* Na₃Zn₂SbO₆ (C2/m): DFT-r2SCAN calculated direct gap E_g^dir 2.95 eV
* Li2Hg2In (P4/mbm): a learned potential, harmonic, on a structure that the potential relaxed and DFT didn't lowest Γ-point optical phonon frequency from a machine-learned potential (negative if imaginary) 33 cm^-1, MLIP highest zone-center phonon frequency without the non-analytical correction 345 cm^-1, lowest cell-doubling zone-boundary phonon frequency (MLIP, imaginary modes shown as negative) 28 cm^-1, MLIP minimum phonon frequency ω_min (negative if imaginary, otherwise 0) 0 cm^-1, highest phonon wavenumber calculated with a machine-learning force field 349 cm^-1, average phonon frequency from a machine-learning interatomic potential 151 cm^-1